When an O atom (bonded to 3 Ga; 3.60 Å from the defect) at an O vacancy holding one H (charge +1; as H on metal; the missing O was bonded to 3 Ga; nearest metals Ga at 1.9 Å, Ga at 2.1 Å, Ga at 2.1 Å, Ga at 3.0 Å and Ga at 3.2 Å) in amorphous Ga2O3 is calculated with r2SCAN (remark: such values missed their lab check; a learned potential made the glass), the ¹⁷O C_Q is 4.49 MHz and the EFG asymmetry parameter η is 0.54.
We ran LAK on r2SCAN geometries on an O atom (bonded to 3 Ga; 3.27 Å from the defect) at interstitial H (charge +1; as a hydroxyl; nearest metals Ga at 2.3 Å, Ga at 2.5 Å, Ga at 2.5 Å, Ga at 2.7 Å and Ga at 3.2 Å) in amorphous In-Ga-O with In:Ga = 1:5 (remark: such values missed their lab check; a learned potential made the glass) and found that its ¹⁷O C_Q is 2.92 MHz.
We ran r2SCAN on an O atom (bonded to 2 In and 1 Ga; 2.59 Å from the defect) at an O vacancy holding one H (charge +1; as H on metal; the missing O was bonded to 1 In, 2 Ga and 1 Zn; nearest metals Ga at 1.9 Å, In at 2.4 Å, Zn at 2.5 Å, Ga at 2.6 Å and Ga at 3.5 Å) in a-In–Ga–Zn–O with cation ratio In:Ga:Zn = 3:2:1 (remark: such values missed their lab check; a learned potential made the glass; the sign means little, as η is near 1) and found that its ¹⁷O C_Q is 5.36 MHz and its EFG asymmetry parameter η is 0.94.
When an O atom (bonded to 2 In and 1 Ga; 2.98 Å from the defect) at an O vacancy holding one H (charge -1; as H on metal; the missing O was bonded to 2 In and 1 Ga; nearest metals Ga at 1.8 Å, In at 2.0 Å, In at 2.4 Å, In at 3.4 Å and In at 3.5 Å) in amorphous In-Ga-O with In:Ga = 2:1 is calculated with HSE06 on r2SCAN geometries (remark: such values missed their lab check; a learned potential made the glass; it may ionize in a larger cell; metals trap two of the electrons, and in HSE06 such forms are almost never as stable as charge +1; includes a lasting rearrangement of the glass), the ¹⁷O C_Q is 4.07 MHz.
We ran r2SCAN on an O atom (bonded to 3 Ga; 3.35 Å from the defect) at interstitial H (charge -1; as a hydroxyl; nearest metals Ga at 2.3 Å, Ga at 2.3 Å, Zn at 3.0 Å, Ga at 3.0 Å and Ga at 3.1 Å) in amorphous Ga-Zn-O with Ga:Zn = 5:1 (remark: such values missed their lab check; a learned potential made the glass; the structure isn't a minimum in HSE06; metals trap two of the electrons) and found that its ¹⁷O C_Q is 5.07 MHz and its EFG asymmetry parameter η is 0.61.
We ran HSE06 on r2SCAN geometries on an O atom (bonded to 1 Ga and 3 Zn; 3.10 Å from the defect) at an O vacancy (charge 0; the missing O was bonded to 2 In and 2 Zn; nearest metals Zn at 1.4 Å, In at 1.8 Å, Zn at 2.3 Å, In at 3.1 Å and Zn at 3.2 Å) in a-In–Ga–Zn–O with cation ratio In:Ga:Zn = 1:3:2 (remark: such values missed their lab check; a learned potential made the glass; the sign means little, as η is near 1) and found that its ¹⁷O C_Q is 2.27 MHz.
When an O atom (bonded to 1 Ga and 2 Zn; 2.52 Å from the defect) at interstitial H (charge -1; as a hydroxyl; nearest metals Zn at 2.3 Å, Zn at 2.4 Å, Ga at 2.5 Å, Ga at 2.6 Å and Zn at 2.7 Å) in amorphous In-Ga-Zn oxide (In:Ga:Zn = 2:3:1) is calculated with HSE06 on r2SCAN geometries (remark: such values missed their lab check; a learned potential made the glass; metals trap two of the electrons, and in HSE06 such forms are almost never as stable as charge +1), the ¹⁷O C_Q is 5.60 MHz.
When an O atom (bonded to 1 In and 2 Zn at 1.92 to 2.05 Å) in a-In–Ga–Zn–O with cation ratio In:Ga:Zn = 2:1:2 (no defects, quench #7) is calculated with HSE06 on r2SCAN geometries (remark: such values missed their lab check; a learned potential made the glass), the ¹⁷O C_Q is 5.29 MHz.
We ran r2SCAN on an O atom (bonded to 3 In and 1 Zn at 1.97 to 2.26 Å) in a-In–Ga–Zn–O with cation ratio In:Ga:Zn = 3:1:1 (no defects, quench #5) (remark: such values missed their lab check; a learned potential made the glass; the sign means little, as η is near 1) and found that its ¹⁷O C_Q is -1.41 MHz and its EFG asymmetry parameter η is 0.91.
We ran r2SCAN on an O atom (bonded to 4 In; 2.76 Å from the defect) at an O vacancy holding one H (charge -1; as H on metal; the missing O was bonded to 3 In; nearest metals In at 1.8 Å, In at 2.0 Å, In at 3.0 Å, In at 3.5 Å and Zn at 3.5 Å) in amorphous In-Zn-O with In:Zn = 2:1 (remark: such values missed their lab check; a learned potential made the glass; it may ionize in a larger cell; metals trap two of the electrons, and in HSE06 such forms are almost never as stable as charge +1; includes a lasting rearrangement of the glass) and found that its ¹⁷O C_Q is -1.68 MHz and its EFG asymmetry parameter η is 0.33.
We ran r2SCAN on an O atom (bonded to 3 In and 1 Zn; 3.23 Å from the defect) at interstitial H (charge -1; as a hydroxyl; nearest metals Zn at 2.3 Å, Zn at 2.6 Å, In at 2.7 Å, In at 2.7 Å and In at 3.0 Å) in amorphous In-Zn-O with In:Zn = 5:1 (remark: such values missed their lab check; a learned potential made the glass; it may ionize in a larger cell; metals trap two of the electrons, and in HSE06 such forms are almost never as stable as charge +1; includes a lasting rearrangement of the glass) and found that its ¹⁷O C_Q is 1.93 MHz and its EFG asymmetry parameter η is 0.77.
We ran HSE06 on r2SCAN geometries on an O atom (bonded to 3 Ga and 1 Zn; to 2 Ga and 2 Zn without the defect; 2.72 Å from the defect) at an O vacancy holding one H (charge +1; as H on metal; the missing O was bonded to 2 Ga and 2 Zn; nearest metals Ga at 2.2 Å, Zn at 2.4 Å, Ga at 2.4 Å, Zn at 2.6 Å and Ga at 3.5 Å) in amorphous Ga-Zn-O with Ga:Zn = 2:1 (remark: such values missed their lab check; a learned potential made the glass) and found that its ¹⁷O C_Q is -3.47 MHz.
We ran r2SCAN on an O atom (bonded to 1 In, 1 Ga and 2 Zn; 2.77 Å from the defect) at an O vacancy holding two H (charge 0; as two H on metals; the missing O was bonded to 1 Ga and 2 Zn; nearest metals Ga at 1.9 Å, Zn at 1.9 Å, Zn at 2.1 Å, Zn at 3.1 Å and Ga at 3.3 Å) in a-In–Ga–Zn–O with cation ratio In:Ga:Zn = 1:1:2 (remark: such values missed their lab check; a learned potential made the glass) and found that its ¹⁷O C_Q is -2.68 MHz and its EFG asymmetry parameter η is 0.39.
When an O atom (bonded to 3 In and 1 Ga; 3.95 Å from the defect) at interstitial H (charge -1; as a hydroxyl; nearest metals In at 2.6 Å, In at 2.6 Å, In at 2.7 Å, Ga at 3.1 Å and In at 3.1 Å) in a-In–Ga–Zn–O with cation ratio In:Ga:Zn = 4:1:1 is calculated with HSE06 on r2SCAN geometries (remark: such values missed their lab check; a learned potential made the glass; metals trap two of the electrons, and in HSE06 such forms are almost never as stable as charge +1; includes a lasting rearrangement of the glass), the ¹⁷O C_Q is -3.18 MHz.
We ran r2SCAN on an O atom (bonded to 1 In, 1 Ga and 1 Zn; 3.06 Å from the defect) at an O vacancy holding one H (charge +1; as H on metal; the missing O was bonded to 1 Ga and 3 Zn; nearest metals Zn at 1.7 Å, Zn at 2.1 Å, Ga at 2.7 Å, Zn at 2.7 Å and Ga at 3.5 Å) in a-In–Ga–Zn–O with cation ratio In:Ga:Zn = 1:3:6 (remark: such values missed their lab check; a learned potential made the glass) and found that its ¹⁷O C_Q is 4.48 MHz and its EFG asymmetry parameter η is 0.62.
When an O atom (bonded to 1 In and 2 Ga at 1.83 to 2.18 Å) (the lower in coupling of 2 such) in amorphous In-Ga-O with In:Ga = 1:2 (no defects, quench #8) is calculated with r2SCAN (remark: such values missed their lab check; a learned potential made the glass), the ¹⁷O C_Q is 4.26 MHz and the EFG asymmetry parameter η is 0.57.
When an O atom (bonded to 1 Ga and 3 Zn; 2.92 Å from the defect) at an O vacancy with one H 2.2 Å away (charge -1; as H on metal; the missing O was bonded to 1 Ga and 3 Zn; the metals nearest to the vacant site are Ga at 1.5 Å, Zn at 1.7 Å, Zn at 1.8 Å, Zn at 2.0 Å and Ga at 3.3 Å) in amorphous Ga-Zn-O with Ga:Zn = 1:1 is calculated with HSE06 on r2SCAN geometries (remark: such values missed their lab check; a learned potential made the glass; metals trap two of the electrons), the ¹⁷O C_Q is 2.24 MHz.
When an O atom (bonded to 2 In and 1 Ga at 1.87 to 2.24 Å) in amorphous In-Ga-O with In:Ga = 3:1 (no defects, quench #6) is calculated with r2SCAN (remark: such values missed their lab check; a learned potential made the glass), the ¹⁷O C_Q is 4.12 MHz and the EFG asymmetry parameter η is 0.77.
We ran r2SCAN on an O atom (bonded to 1 In, 1 Ga and 1 Zn; 2.92 Å from the defect) at an O vacancy holding two H (charge +2; as one H on metal and a hydroxyl; the missing O was bonded to 2 Ga and 1 Zn; nearest metals Ga at 1.7 Å, Zn at 2.1 Å, Ga at 2.9 Å, Ga at 3.1 Å and Zn at 3.3 Å) in amorphous In-Ga-Zn oxide (In:Ga:Zn = 1:2:1) (remark: such values missed their lab check; a learned potential made the glass; includes a lasting rearrangement of the glass) and found that its ¹⁷O C_Q is 5.36 MHz and its EFG asymmetry parameter η is 0.42.
When an O atom (bonded to 3 In and 1 Zn; 3.65 Å from the defect) at an O vacancy holding one H (charge +1; as H on metal; the missing O was bonded to 1 In and 3 Zn; nearest metals Zn at 2.0 Å, In at 2.2 Å, Zn at 2.3 Å, In at 3.0 Å and Zn at 3.1 Å) in amorphous In-Zn-O with In:Zn = 1:1 is calculated with r2SCAN (remark: such values missed their lab check; a learned potential made the glass; includes a lasting rearrangement of the glass), the ¹⁷O C_Q is 2.50 MHz and the EFG asymmetry parameter η is 0.46.
We ran r2SCAN on an O atom (bonded to 1 Ga and 3 Zn; 2.83 Å from the defect) at interstitial H (charge -1; as H on metal; nearest metals Zn at 1.7 Å, Ga at 1.8 Å, Ga at 2.7 Å, Zn at 2.8 Å and Zn at 3.0 Å) in amorphous Ga-Zn-O with Ga:Zn = 1:2 (remark: such values missed their lab check; a learned potential made the glass; usually not the lowest form at this charge; includes a lasting rearrangement of the glass) and found that its ¹⁷O C_Q is 1.76 MHz and its EFG asymmetry parameter η is 0.69.
We ran LAK on r2SCAN geometries on an O atom (bonded to 4 Zn; 1.57 Å from the defect) at interstitial H (charge +1; as a hydroxyl; nearest metals Zn at 2.2 Å, Zn at 2.3 Å, Zn at 2.4 Å, Zn at 2.5 Å and Zn at 2.6 Å) in amorphous In-Zn-O with In:Zn = 1:5 (remark: such values missed their lab check; a learned potential made the glass) and found that its ¹⁷O C_Q is 1.45 MHz.
We ran HSE06 on r2SCAN geometries on an O atom (bonded to 1 In and 2 Ga; 3.71 Å from the defect) at interstitial H (charge -1; as a hydroxyl; nearest metals Zn at 2.3 Å, Zn at 2.4 Å, In at 2.5 Å, Zn at 2.7 Å and Ga at 2.8 Å) in amorphous In-Ga-Zn oxide (In:Ga:Zn = 5:1:3) (remark: such values missed their lab check; a learned potential made the glass; the structure isn't a minimum in HSE06; it may ionize in a larger cell; metals trap two of the electrons, and in HSE06 such forms are almost never as stable as charge +1; includes a lasting rearrangement of the glass; the sign means little, as η is near 1) and found that its ¹⁷O C_Q is 4.84 MHz.
When an O atom (bonded to 1 In and 2 Ga; 2.92 Å from the defect) at an O vacancy holding one H (charge -1; as H on metal; the missing O was bonded to 1 In, 1 Ga and 1 Zn; nearest metals Ga at 1.7 Å, In at 2.0 Å, Zn at 2.2 Å, Ga at 3.2 Å and Ga at 3.7 Å) in a-In–Ga–Zn–O with cation ratio In:Ga:Zn = 1:4:1 is calculated with HSE06 on r2SCAN geometries (remark: such values missed their lab check; a learned potential made the glass; metals trap two of the electrons, and in HSE06 such forms are almost never as stable as charge +1), the ¹⁷O C_Q is 5.13 MHz.
We ran LAK on r2SCAN geometries on an O atom (bonded to 2 In and 2 Zn; to 1 In and 3 Zn without the defect; 2.34 Å from the defect) at an O vacancy (charge +2; the missing O was bonded to 2 In and 2 Zn; nearest metals Zn at 2.1 Å, In at 2.2 Å, In at 2.3 Å, Zn at 2.5 Å and Ga at 2.7 Å) in non-crystalline InGaZnO4 formed by cooling at 3 kelvin per picosecond (remark: such values missed their lab check; a learned potential made the glass; includes a lasting rearrangement of the glass) and found that its ¹⁷O C_Q is 1.69 MHz.
When an O atom (bonded to 2 In, 1 Ga and 1 Zn; 3.73 Å from the defect) at an O vacancy (charge +2; the missing O was bonded to 1 In, 2 Ga and 1 Zn; nearest metals In at 1.9 Å, Ga at 2.2 Å, Zn at 2.2 Å, Ga at 2.3 Å and Zn at 2.9 Å) in a-In–Ga–Zn–O with cation ratio In:Ga:Zn = 2:1:1 is calculated with LAK on r2SCAN geometries (remark: such values missed their lab check; a learned potential made the glass), the ¹⁷O C_Q is 1.97 MHz.
When an O atom (bonded to 1 In and 3 Zn at 1.95 to 2.26 Å) in amorphous In-Zn-O with In:Zn = 1:2 (no defects, quench #7) is calculated with r2SCAN (remark: such values missed their lab check; a learned potential made the glass; the sign means little, as η is near 1), the ¹⁷O C_Q is -2.71 MHz and the EFG asymmetry parameter η is 0.99.
When an O atom (bonded to 4 Zn; 3.87 Å from the defect) at an O vacancy (charge 0; the missing O was bonded to 1 In and 3 Zn; nearest metals In at 1.7 Å, Zn at 1.8 Å, Zn at 2.1 Å, Zn at 2.5 Å and In at 3.3 Å) in amorphous In-Zn oxide (In:Zn = 1:3) is calculated with HSE06 on r2SCAN geometries (remark: such values missed their lab check; a learned potential made the glass; it may ionize in a larger cell), the ¹⁷O C_Q is 3.90 MHz.
We ran r2SCAN on an O atom (bonded to 4 In; 3.51 Å from the defect) at an O vacancy (charge +2; the missing O was bonded to 3 In and 1 Zn; nearest metals In at 2.0 Å, Zn at 2.2 Å, In at 2.2 Å, In at 2.9 Å and Zn at 3.1 Å) in a-In–Ga–Zn–O with cation ratio In:Ga:Zn = 10:1:1 (remark: such values missed their lab check; a learned potential made the glass; includes a lasting rearrangement of the glass) and found that its ¹⁷O C_Q is 2.38 MHz and its EFG asymmetry parameter η is 0.84.
We ran LAK on r2SCAN geometries on an O atom (bonded to 1 Ga and 3 Zn; 3.18 Å from the defect) at an O vacancy with one H 4.2 Å away (charge -1; as H on metal; the missing O was bonded to 1 In and 3 Zn; the metals nearest to the vacant site are Ga at 1.5 Å, In at 1.8 Å, Zn at 2.5 Å, Zn at 2.6 Å and Zn at 3.3 Å) in a-In–Ga–Zn–O with cation ratio In:Ga:Zn = 1:1:4 (remark: such values missed their lab check; a learned potential made the glass; metals trap two of the electrons, and in HSE06 such forms are almost never as stable as charge +1) and found that its ¹⁷O C_Q is -2.50 MHz.